{"compound": "amorphous oxide with a metal composition of In:Ga:Zn = 3:1:2", "system": "O atom (bonded to 2 In and 1 Ga; 2.81 Å from the defect) at an O vacancy (charge +2; the missing O was bonded to 1 In, 1 Ga and 2 Zn; nearest metals Zn at 2.6 Å, Zn at 2.9 Å, Ga at 3.1 Å, In at 3.1 Å and In at 3.4 Å)", "method": "r²SCAN", "remark": "not checked against measurements; a learned potential made the glass; includes a lasting rearrangement of the glass; without the cell's charged background, about 0.2 eV higher per unit of positive charge; with the core hole its sign may differ", "initial-state O 1s binding-energy shift (relative to its element's mean in the defect-free film) [eV]": -0.30, "initial-state O 1s binding-energy shift (relative to the same atom without the defect) [eV]": 0.08}
{"compound": "amorphous form of InGaZnO4", "system": "O atom (bonded to 2 Ga and 2 Zn; 3.35 Å from the defect) at an O vacancy holding one H (charge -1; as H on metal; the missing O was bonded to 1 In and 3 Zn; nearest metals In at 1.4 Å, Zn at 2.2 Å, Zn at 2.4 Å, Zn at 3.0 Å and In at 3.2 Å)", "method": "r²SCAN", "remark": "not checked against measurements; a learned potential made the glass; metals trap two of the electrons, and in HSE06 such forms are almost never as stable as charge +1; includes a lasting rearrangement of the glass; without the cell's charged background, about 0.2 eV higher per unit of positive charge; with the core hole its sign may differ", "initial-state O 1s binding-energy shift (relative to its element's mean in the defect-free film) [eV]": -0.13, "initial-state O 1s binding-energy shift (relative to the same atom without the defect) [eV]": -0.20}
{"compound": "amorphous oxide with a metal composition of In:Ga:Zn = 1:3:2", "system": "O atom (of a hydroxyl; neighbours Zn at 2.03 Å (which has 5 O), In at 2.11 Å (6 O), Zn at 2.23 Å (6 O); H at 0.967 Å; 0.97 Å from the defect) at interstitial H (charge +1; as a hydroxyl; nearest metals Zn at 2.4 Å, In at 2.4 Å, Zn at 2.5 Å, Zn at 2.7 Å and Zn at 2.7 Å)", "method": "r²SCAN", "remark": "not checked against measurements; a learned potential made the glass; without the cell's charged background, about 0.2 eV higher per unit of positive charge; with the core hole its sign may differ", "initial-state O 1s binding-energy shift (relative to its element's mean in the defect-free film) [eV]": 0.78, "initial-state O 1s binding-energy shift (relative to the same atom without the defect) [eV]": 1.49}
{"compound": "amorphous Ga2O3", "system": "O atom (bonded to 3 Ga; 3.56 Å from the defect) at interstitial H (charge +1; as a hydroxyl; nearest metals Ga at 2.4 Å, Ga at 2.4 Å, Ga at 2.7 Å, Ga at 2.7 Å and Ga at 2.7 Å)", "method": "r²SCAN", "remark": "not checked against measurements; a learned potential made the glass; without the cell's charged background, about 0.2 eV higher per unit of positive charge; with the core hole its sign may differ", "initial-state O 1s binding-energy shift (relative to its element's mean in the defect-free film) [eV]": 0.74, "initial-state O 1s binding-energy shift (relative to the same atom without the defect) [eV]": 0.34}